With r²SCAN, we obtain for P at the (10-11)[1-210] symmetric tilt grain boundary in hcp Ru (substituting on the most open Ru site, one solute atom per 0.66 nm²) (remark: this method missed its lab check) a segregation energy relative to a substitutional site in bulk Ru (negative = favorable segregation) of 0.11 eV.